Calculated properties

With SCAN+rVV10, we obtain for the neutral N_{P} defect in B₃N₂P [C222] (24-atom cell, from the pure elements) (remark: doubtful: it includes the strain energy of another functional's geometry) a defect formation energy of -2.61 eV.
Calculations on a neutral W vacancy (site 2 of 2) in TaW4Ir5 [P4/mmm] (40-atom cell, from the pure elements) with PET-OMAD-S (machine-learned potential) yield a defect formation energy of 2.92 eV.
With SOGGA11, we obtain for the neutral V_{Pt} defect (site 1 of 7) in In₅Pt₁₁ [P2/m] (32-atom cell, Pt-rich) (remark: doubtful: it includes the strain energy of another functional's geometry) a defect formation energy of 1.22 eV.
With BEEF-vdW, we obtain for the neutral Hfᵢ defect in HfPt₂S₁₀Ta₂ [P-1] (30-atom cell, from the pure elements) (remark: doubtful: it includes the strain energy of another functional's geometry) a defect formation energy of -2.19 eV.
With r2SCAN, we obtain for the neutral Al_{I} defect (next to 1 I and 4 La) in Al₂I₂La₃ [P-1] (28-atom cell, from the pure elements) a defect formation energy of 4.06 eV.
Calculations on a neutral Al-on-Ga antisite (site 1 of 2) in In3Ga2Al3N8 [Cmm2] (32-atom cell, from the pure elements) with r2SCAN yield a defect formation energy of -1.87 eV.
Calculations on the neutral Ca_{Sc} defect in CaIn₉Sc₂ [P4/mmm] (24-atom cell, from the pure elements) with r2SCAN yield a defect formation energy of 0.04 eV.
Calculations on the neutral Moᵢ defect in MoReS₈V₂ [Pmm2] (24-atom cell, from the pure elements) with vdW-DF-cx (remark: doubtful: it includes the strain energy of another functional's geometry) yield a defect formation energy of 2.28 eV.
Calculations on the neutral V_{As} defect (site 2 of 2) in As₃Ga₄N [Amm2] (32-atom cell, from the pure elements) with SCAN+rVV10 (remark: doubtful: it includes the strain energy of another functional's geometry) yield a defect formation energy of 1.78 eV.
With PBEsol, we obtain for the neutral Arᵢ defect in Ca₈Sb₆Sr [R-3] (30-atom cell, from the pure elements) (remark: doubtful: it relaxed to a cell whose proportions differ from the given one's by over 8%) a defect formation energy of 1.12 eV.
With r2SCAN+rVV10, we obtain for the neutral Mg_{Hf} defect in Hf₂Mg₃N₆Ta [C2/m] (36-atom cell, from the pure elements) a defect formation energy of 1.10 eV.
With PET-OMat-S (machine-learned potential), we obtain for the neutral V_{N} defect (site 5 of 5) in CN₅Nb₅W [Cm] (36-atom cell, from the pure elements) a defect formation energy of 1.71 eV.